Calculated properties

transition-state theory on rev-vdW-DF2//r²SCAN+rVV10 run on (0001) surface of β-Si3N4 with 6.0 OH and 6.0 NH groups per square nanometre, bis(ethylcyclopentadienyl)ruthenium adsorbed on a full inhibitor layer of bis(dimethylamino)dimethylsilane (bound by SiMe2(NMe2)2 + H* → SiC4H12N* + C2H7N; 2.0 per nm²), less one molecule per cell,, 1.50 nm² supercell (remark: not checked against measurements; the slab has a lower form; with estimated vibrations) finished: Ea(molecular desorption, 250 °C) in the Arrhenius rate law = 0.94 eV, log10(k_des/s⁻¹) for molecular desorption at 150 °C = 7.0, log10(k_des/s⁻¹) for molecular desorption at 250 °C = 9.2, log10(k_des/s⁻¹) for molecular desorption at 350 °C = 10.6
transition-state theory on r²SCAN+rVV10 run on methylated amorphous SiO2 with 2.8 Si-CH3/nm² and 1.4 OH/nm² (model of SiOCH), tricarbonyl(trimethylenemethane)ruthenium adsorbed on a full inhibitor layer of benzoic acid (bound by PhCOOH + OH* → C7H5O2* + H2O; 0.7 per nm²), 1.45 nm² supercell (remark: not checked against measurements; one patch of a glass that a learned potential made; the slab may have a lower form; with estimated vibrations) finished: Ea(molecular desorption, 250 °C) in the Arrhenius rate law = 0.49 eV, lg(A/s⁻¹) for desorption of the undissociated molecule, T = 250 °C = 17.6, log10(k_des/s⁻¹) for molecular desorption at 150 °C = 11.7, log10(k_des/s⁻¹) for molecular desorption at 250 °C = 12.9
transition-state theory on optB88-vdW//r²SCAN+rVV10 run on clean tungsten (110) surface, tetrakis(dimethylamido)titanium adsorbed, 1.13 nm² supercell (remark: not checked against measurements) finished: Ea(molecular desorption, 250 °C) in the Arrhenius rate law = 3.20 eV, log10(k_des/s⁻¹) for molecular desorption at 150 °C = -14.2, log10(k_des/s⁻¹) for molecular desorption at 250 °C = -6.8, log10(k_des/s⁻¹) for molecular desorption at 350 °C = -1.9, log10(k_des/s⁻¹) for molecular desorption at 450 °C = 1.6
transition-state theory on optB88-vdW//r²SCAN+rVV10 run on amorphous Al2O3 film surface with an areal OH density of 7.2/nm², Mo(CO)6 adsorbed on a full inhibitor layer of trichloro(propyl)silane (bound by Si(nPr)Cl3 + H* → SiC3H7Cl2* + HCl; 2.7 per nm²), less one molecule per cell,, 1.11 nm² supercell (remark: not checked against measurements; one patch of a glass that a learned potential made; the slab has a lower form; with estimated vibrations) finished: Ea(molecular desorption, 250 °C) in the Arrhenius rate law = 0.93 eV, log10(k_des/s⁻¹) for molecular desorption at 150 °C = 5.3, log10(k_des/s⁻¹) for molecular desorption at 250 °C = 7.5, log10(k_des/s⁻¹) for molecular desorption at 350 °C = 8.9